First-principles data

With r2SCAN+rVV10, we obtain for the reaction F* + HfCl4 → Cl* + HfFCl3 on F-terminated amorphous HfO2 (6.7 F nm⁻²) (1.19 nm² cell) (remark: this method missed its lab check on barriers; includes a rearrangement of the surface; one patch of a glass that a learned potential made; the saddle may be that of another motion; the slab has a lower form) an ETS − EIS, with the adsorbed state as initial state (IS) of 0.81 eV.

With optB88-vdW//r2SCAN+rVV10, we obtain for the reaction [C6H6N]* + MoO2Cl2 → Cl* + [C6H6N]MoO2Cl at a full inhibitor layer of aniline (bound by aniline + OH* → C6H6N* + H2O; 3.3 per nm²), less one molecule per cell, on hydroxylated (0001) surface of hexagonal La2O3 with 10.0 OH groups per nm² (1.20 nm² cell) (remark: not checked against measurements; the slab has a lower form; the surface has many forms, and lower ones may exist) a net reaction energy with reactants and products at infinite separation of -0.78 eV.

With transition-state theory on r2SCAN+rVV10, we obtain for the reaction CCTBA → Co2(CO)5(C6H10)* + CO* (CCTBA = dicobalt hexacarbonyl tert-butylacetylene) at a full inhibitor layer of aniline (bound by aniline → C6H6N* + ½ H2; 5.4 per nm²), less one molecule per cell, on clean copper (111) surface (1.48 nm² cell, gas at 10 Pa) (remark: not checked against measurements; a higher saddle may lie on the way; a product has no bond to the surface, and might desorb; a surface atom is drawn up, over an unknown barrier; an unconfirmed saddle; the product can fall back, so it assumes a further step that takes 1 s; with estimated vibrations) a log₁₀ of the net reaction rate per surface site (s⁻¹) at 150 °C, side reactions ignored of -28.0, a log₁₀ of the net reaction rate per surface site (s⁻¹) at 250 °C, side reactions ignored of -25.1 and a log₁₀ of the net reaction rate per surface site (s⁻¹) at 350 °C, side reactions ignored of -23.3.

With transition-state theory on HSE06-D3(BJ)//r2SCAN+rVV10, we obtain for HfCl4 adsorbed on a full inhibitor layer of (tert-butyl)(dimethylamino)dimethylsilane (bound by SiMe2(tBu)(NMe2) + H* → SiC6H15* + C2H7N; 2.1 per nm²), less one molecule per cell, on amorphous SiO2 surface with an OH density of 4.1 nm⁻² (1.45 nm² cell, gas at 10 Pa) (remark: not checked against measurements; one patch of a glass that a learned potential made; the slab has a lower form; with estimated vibrations) a log10 θeq of the intact molecule at 250 °C, neglecting reactions of -1.9.

Calculations on bis(ethylcyclopentadienyl)ruthenium adsorbed on a full inhibitor layer of butylsilane (bound by SiH3(nBu) → SiC4H11* + ½ H2; 5.6 per nm²), less one molecule per cell, on clean TiN (100) facet (1.78 nm² cell) with r2SCAN+rVV10 (remark: not checked against measurements) yield a molecular adsorption energy (negative if bound) of -0.63 eV.

With transition-state theory on rev-vdW-DF2//r2SCAN+rVV10, we obtain for the reaction Ru(tmm)(CO)3 → Ru(tmm)(CO)2* + CO (Ru(tmm)(CO)3 = tricarbonyl(trimethylenemethane)ruthenium) at a full inhibitor layer of butylphosphonic acid (bound by BuPO3H2 + OH* → PC4H10O3* + H2O; 3.8 per nm²), less one molecule per cell, on disordered RuO2 layer on Ru(0001), with 3.8 OH per nm² (a model of ruthenium's native oxide) (1.57 nm² cell, gas at 10 Pa) (remark: not checked against measurements; from a constrained structure, not a true saddle; its electronic state is in doubt; one patch of a glass that a learned potential made; the reference layer relaxed to a lower form; with estimated vibrations) a log k (base 10, k in s⁻¹) for the surface reaction from the adsorbed state at 250 °C of -25.0.

With transition-state theory on rev-vdW-DF2//r2SCAN+rVV10, we obtain for the reaction C5H7N2* + H2O → IMe + OH* at a full inhibitor layer of 1,3-dimethylimidazol-2-ylidene (bound by IMe → C5H7N2* + ½ H2; 3.4 per nm²) on clean tungsten (110) surface (1.48 nm² cell, gas at 10 Pa) (remark: r2SCAN+rVV10 missed its lab check on layers' densities and losses; other bonds change too; the loss may only thin the layer) a log₁₀ of the net reaction rate per surface site (s⁻¹) at 150 °C, side reactions ignored of -3.5, a log₁₀ of the net reaction rate per surface site (s⁻¹) at 250 °C, side reactions ignored of -1.5, a log₁₀ of the net reaction rate per surface site (s⁻¹) at 350 °C, side reactions ignored of -0.9 and a log₁₀ of the net reaction rate per surface site (s⁻¹) at 450 °C, side reactions ignored of -0.6.

Calculations on the reaction Ru(C5H5)* + H2 → RuH(C5H5)* + H* (with that H on an atom that held the fragment) on β-Si3N4(0001) with 6.0 OH and 6.0 NH per nm², carrying the product of O-H* + RuCp2 → O-Ru(C5H5)* + CpH (1.50 nm² cell) with HSE06-D3(BJ)//r2SCAN+rVV10 (remark: not checked against measurements; the slab has a lower form) yield an annealed-surface reaction energy, separated reactants to adsorbed products of -0.28 eV.

Calculations on the reaction Ru(EtCp)2 → Ru(EtCp)* + EtCp* (Ru(EtCp)2 = bis(ethylcyclopentadienyl)ruthenium) on F-terminated amorphous Al2O3 (7.2 F nm⁻²) (1.11 nm² cell) with r2SCAN+rVV10 (remark: one patch of a glass that a learned potential made; the slab has a lower form) yield a Ru–F bond length of the newly formed bond in the product of 2.17 angstrom and a C–Al bond length of the newly formed bond in the product of 2.36 angstrom.

With r2SCAN+rVV10, we obtain for the reaction HfCp(NMe2)3 → Hf(NMe2)3* + C5H5* (HfCp(NMe2)3 = (cyclopentadienyl)tris(dimethylamido)hafnium) on clean NiAl (110) facet (0.92 nm² cell) (remark: crowded by its periodic images) a partial charge of the reacting Ni atom at the transition state from Bader analysis of -1.48 e and a partial charge of the reacting Hf atom at the transition state from Bader analysis of 2.22 e.

Calculations on tricarbonyl(trimethylenemethane)ruthenium adsorbed on a full inhibitor layer of (dimethylamino)trimethylsilane (bound by SiMe3(NMe2) + H* → SiC3H9* + C2H7N; 3.4 per nm²), less one molecule per cell, on Si(100)-(2×1), with one OH and one H on each dimer, and every OH on the same side of the row (1.18 nm² cell) with transition-state theory on optB88-vdW//r2SCAN+rVV10 (remark: not checked against measurements; with estimated vibrations) yield an Arrhenius parameter Ea of molecular desorption at 250 °C of 0.86 eV, a log10 of the rate coefficient for molecular desorption in s⁻¹ at 150 °C of 7.3, a log10 of the rate coefficient for molecular desorption in s⁻¹ at 250 °C of 9.3 and a log10 of the rate coefficient for molecular desorption in s⁻¹ at 350 °C of 10.6.

With RPBE//r2SCAN+rVV10, we obtain for the reaction C4H10O3P* → C4H9O3P + H* at a full inhibitor layer of butylphosphonic acid (bound by BuPO3H2 → PC4H10O3* + ½ H2; 4.8 per nm²) on clean platinum (111) surface (1.67 nm² cell) (remark: r2SCAN+rVV10 missed its lab check on layers' densities and losses; the reference surface relaxed to a lower form) an Ea of 1.16 eV and an energy of reaction to the adsorbed products of 0.92 eV.

Calculations on the reaction Hf(NEtMe)4 → C12H31HfN4* + H* (by C-H scission; Hf(NEtMe)4 = tetrakis(ethylmethylamido)hafnium) on clean cobalt (0001) surface (1.47 nm² cell) with rev-vdW-DF2//r2SCAN+rVV10 (remark: not checked against measurements) yield an annealed-surface reaction energy, separated reactants to adsorbed products of -2.29 eV.

Calculations on tricarbonyl(trimethylenemethane)ruthenium adsorbed on a full inhibitor layer of benzenethiol (bound by PhSH → C6H5S* + ½ H2; 1.9 per nm²), less one molecule per cell, on clean ruthenium (0001) surface (1.57 nm² cell) with transition-state theory on r2SCAN+rVV10 (remark: not checked against measurements; with estimated vibrations) yield an Arrhenius parameter Ea of molecular desorption at 250 °C of 3.73 eV, a log10(ν_des / s⁻¹) for desorption of the intact molecule at 250 °C of 18.2, a log10 of the rate coefficient for molecular desorption in s⁻¹ at 150 °C of -26.3, a log10 of the rate coefficient for molecular desorption in s⁻¹ at 250 °C of -17.8 and a log10 of the rate coefficient for molecular desorption in s⁻¹ at 350 °C of -12.0.

With transition-state theory on optB88-vdW//r2SCAN+rVV10, we obtain for (cyclopentadienyl)tris(dimethylamido)hafnium adsorbed on hydroxylated rutile SnO2(110) (4.7 terminal and 4.7 bridging OH per nm²) (1.29 nm² cell, gas at 10 Pa) (remark: not checked against measurements; an electron probably moves on adsorption; sensitive to the slab's thickness) a log10 θeq of the intact molecule at 250 °C, neglecting reactions of -4.8.

With HSE06-D3(BJ)//r2SCAN+rVV10, we obtain for the reaction Ru(acac)2(CO)2 → RuC12H14O6* (in which its C bonds to the surface's O; Ru(acac)2(CO)2 = bis(acetylacetonato)dicarbonylruthenium) on amorphous TiO2 surface with an OH density of 4.1 nm⁻² (1.46 nm² cell) (remark: r2SCAN+rVV10 missed its lab check on barriers; one patch of a glass that a learned potential made) a saddle-point energy relative to the isolated reactants of -0.26 eV.

Calculations on tris(tert-butoxy)(hydroxy)silane adsorbed on a full inhibitor layer of (dimethylamino)trimethylsilane (bound by SiMe3(NMe2) → SiC5H14N* + ½ H2; 2.0 per nm²), less one molecule per cell, on clean molybdenum (110) surface (1.54 nm² cell, gas at 10 Pa) with transition-state theory on r2SCAN+rVV10 (remark: not checked against measurements; with estimated vibrations) yield a log10 θeq of the intact molecule at 250 °C, neglecting reactions of -3.4.